First-principles data

Ti3N (No. 167), (10-10)-oriented surface, 7.3 Å film / vdW-DF3-opt1 (remark: doubtful: it includes the strain energy of another functional's geometry) / specific surface energy 2.6 J m-2
Hf3RhCo2 (No. 65), (100)-oriented surface, 4.5 Å film / DFT (PBEsol) / specific surface energy 1.7 J m-2
VNi5 (No. 65), (100)-oriented surface, 5.2 Å film / PET-OMat-S (machine-learned potential) / specific surface energy 2.6 J m-2
Ba4PtAg2 (C2/m), (110) surface, 4.5 Å film / SG4 (remark: doubtful: it includes the strain energy of another functional's geometry) / specific surface energy 0.6 J m-2
Mn5Ge (No. 65), (100)-oriented surface, 7.4 Å film / r2SCAN meta-GGA (remark: doubtful: it includes the strain energy of another functional's geometry) / specific surface energy 2.4 J m-2
YGaGe (No. 156), (11-20)-oriented surface, 4.1 Å film / DFT (PBEsol) (remark: doubtful: the cells may differ in a second way, such as a distortion that only some of them made, so their differences needn't come from the stated change) / specific surface energy 1.1 J m-2
MgAg2Cu (No. 139), (100)-oriented surface, 8.0 Å film / PET-MAD-S 1.6 (machine-learned potential) / specific surface energy 1.1 J m-2
Ru2CuAl3 (No. 129), (100)-oriented surface, 10.6 Å film / optB86b-vdW (remark: doubtful: it includes the strain energy of another functional's geometry) / specific surface energy 2.0 J m-2